Computed values

When LiGaVS4 (space group Imma, #74) (+3% biaxial strain in the (100) plane) is calculated with DFT-PBEsol, the density of states within about 0.4 eV of the Fermi level is 0.445 states/eV per atom, the spin polarisation near the Fermi level is 57.42 %, the largest spin moment on one atom is 0.923 μB and the mean in-plane stress, positive in tension is 2.909 GPa.
When NbW2MoSe8 (space group P3m1, #156) is calculated with PBE+D3(BJ), the density of states within about 0.4 eV of the Fermi level is 0.217 states/eV per atom.
When Nb2VN3 (space group P-6m2, #187) is calculated with revTPSS, the density of states within about 0.4 eV of the Fermi level is 0.191 states/eV per atom.
When Hf2WVO8 (space group C2/m, #12) (-3% biaxial strain in the (001) plane) is calculated with DFT-PBEsol, the density of states within about 0.4 eV of the Fermi level is 0.430 states/eV per atom, the spin polarisation near the Fermi level is 53.60 % and the largest spin moment on one atom is 2.013 μB.
When tungsten trisulfide (space group P6/mmm, #191) (at 3 GPa) is calculated with DFT-PBE, the density of states within about 0.4 eV of the Fermi level is 0.540 states/eV per atom.
We ran DFT-PBEsol on HfWN2 (space group P-6, #174) and found that its density of states within about 0.4 eV of the Fermi level is 0.159 states/eV per atom, its shear modulus (Hill average) is 178.9 GPa, its Young's modulus (Hill average) is 448.9 GPa, its elastic constant C11 is 516.6 GPa, its elastic constant C12 is 210.9 GPa and its elastic constant C13 is 159.0 GPa.
We ran DFT (LDA) on Pt4S3Se5 (space group P3m1, #156) and found that its density of states within about 0.4 eV of the Fermi level is 0.195 states/eV per atom.
We ran DFT-r2SCAN on TaNbW2O8 (space group Pm) (+1% uniaxial strain along [001]) and found that its density of states within about 0.4 eV of the Fermi level is 0.359 states/eV per atom, its energy relative to the unstrained cell is 0.667 meV/atom and its uniaxial stress, positive in tension is 1.919 GPa.
We ran DFT (LDA) on TaWCrAsP2 (space group Cm, #8) and found that its density of states within about 0.4 eV of the Fermi level is 0.582 states/eV per atom.
We ran DFT-r2SCAN on Co2PtPd (space group Pmmm, #47) (no spin) and found that its density of states within about 0.4 eV of the Fermi level is 2.083 states/eV per atom.
When Ir2AgCuAl12 (space group P3m1, #156) (at 20 GPa) is calculated with DFT-r2SCAN, the density of states within about 0.4 eV of the Fermi level is 0.276 states/eV per atom.
When CoFe (space group Fd-3m) is calculated with DFT-PBE, the density of states within about 0.4 eV of the Fermi level is 1.189 states/eV per atom, the spin polarisation near the Fermi level is -45.04 %, the largest spin moment on one atom is 2.528 μB and the energy relative to the R-3m order is 1.294 meV/atom. As measured, CoFe (Pm-3m) has an ordered moment of 2.8 μB (for Fe, ordered alloy, approximate, neutron diffraction and magnetization).
When W6AlSiC4 (space group P-6m2) (on the lattice of Ti6AlSiC4) is calculated with DFT-r2SCAN, the density of states within about 0.4 eV of the Fermi level is 0.594 states/eV per atom.
When MnFePtNi (space group Pmm2, #25) (-1.5% biaxial strain in the (001) plane) is calculated with DFT-PBE, the density of states within about 0.4 eV of the Fermi level is 0.957 states/eV per atom, the largest spin moment on one atom is 3.487 μB, the energy relative to the unstrained cell is 5.617 meV/atom and the mean in-plane stress, positive in tension is -4.469 GPa.
When Sr3CoFe2O6 (space group P4/mmm, #123) is calculated with r2SCAN+rVV10, the density of states within about 0.4 eV of the Fermi level is 0.317 states/eV per atom, the spin polarisation near the Fermi level is -64.06 % and the largest spin moment on one atom is 3.232 μB.
We ran WC on NbW2Mo3C6 (space group P3m1) (+4.5% uniaxial strain along [11-20]) and found that its density of states within about 0.4 eV of the Fermi level is 0.293 states/eV per atom.
We ran MS2 on Al6N5P (space group P3m1, #156) and found that its density of states within about 0.4 eV of the Fermi level is 0.048 states/eV per atom.
When Ti3Ta2NbC6 (space group P3m1) (+2.4% biaxial strain in the (0001) plane) is calculated with DFT-PBEsol, the density of states within about 0.4 eV of the Fermi level is 0.299 states/eV per atom, the energy relative to the unstrained cell is 21.95 meV/atom and the mean in-plane stress, positive in tension is 13.37 GPa.
When Ta4AlC3 MAX phase is calculated with DFT (LDA), the density of states within about 0.4 eV of the Fermi level is 0.309 states/eV per atom.
When Y5Sb3 (space group P63/mcm) (+1% uniaxial strain along [1-100]) is calculated with DFT-PBEsol, the density of states within about 0.4 eV of the Fermi level is 0.767 states/eV per atom, the energy relative to the unstrained cell is 0.914 meV/atom and the uniaxial stress, positive in tension is 1.102 GPa.
We ran DFT-PBEsol on In2Ga3AlP6 (space group Cm) (at 9 GPa) (remark: doubtful: the average over energy may be far from the value at the Fermi level itself, and can even change the other way) and found that its density of states within about 0.4 eV of the Fermi level is 0.281 states/eV per atom.
We ran DFT (LDA) on HfW3Mo2N6 (space group P-3m1, #164) (at 8 GPa) and found that its density of states within about 0.4 eV of the Fermi level is 0.374 states/eV per atom.
When simple cubic tin (started as Pm-3m) is calculated with optB88-vdW, the density of states within about 0.4 eV of the Fermi level is 0.640 states/eV per atom.
When TiTaNb5N7 (space group I4mm) (+2.4% shear strain between [001] and [100]) is calculated with DFT-r2SCAN, the density of states within about 0.4 eV of the Fermi level is 0.430 states/eV per atom.
We ran DFT-r2SCAN on VWB4 (space group P-6m2, #187) and found that its density of states within about 0.4 eV of the Fermi level is 0.291 states/eV per atom.
We ran DFT-PBE on Sn2GeSiTe8 (space group Pmmm, #47) and found that its density of states within about 0.4 eV of the Fermi level is 0.822 states/eV per atom.
We ran RPBE on MnFe2CoNi8 (space group Pmm2) (-2.4% uniaxial strain along [010]) and found that its density of states within about 0.4 eV of the Fermi level is 0.800 states/eV per atom, its spin polarisation near the Fermi level is -42.61 % and its largest spin moment on one atom is 3.373 μB.
We ran DFT-PBEsol on TiSn3S4Se4 (space group C2/m, #12) (+3% biaxial strain in the (010) plane) and found that its density of states within about 0.4 eV of the Fermi level is 0.316 states/eV per atom, its energy relative to the unstrained cell is 8.951 meV/atom and its mean in-plane stress, positive in tension is 1.936 GPa.
We ran DFT-PBE on InCuO (space group Cmme, #67) and found that its density of states within about 0.4 eV of the Fermi level is 0.143 states/eV per atom.
We ran DFT-r2SCAN on InAg3O2 (space group Pmma, #51) and found that its density of states within about 0.4 eV of the Fermi level is 0.153 states/eV per atom.
When Fe2PtPd (space group P4/mmm) (spins alternating (110) planes) is calculated with DFT-PBE, the density of states within about 0.4 eV of the Fermi level is 0.950 states/eV per atom and the largest spin moment on one atom is 2.899 μB.
When Ta2TiCo9 (space group P-3m1, #164) (-1.2% uniaxial strain along [0001]) is calculated with vdW-DF-cx, the density of states within about 0.4 eV of the Fermi level is 1.213 states/eV per atom.